Simulation summary

r2SCAN meta-GGA gives Zr6NaC2 (space group R-3m) a computed energy band gap of 0.0 eV.

HSE06 hybrid DFT predicts that WCr2O6 (space group P-31m) has a computed energy band gap of 2.9 eV.